compound; system; functional; VBM depth below vacuum [eV]
CdMn2Br6; neutral Br vacancy in a sheet, 36-atom cell; HSE06; 3.50